Simulation summary

Si7C in Amm2 was studied in DFT-LDA, where its density of electronic states g(E) within roughly 0.2 eV on either side of the Fermi level equals 0.110 states/eV per atom.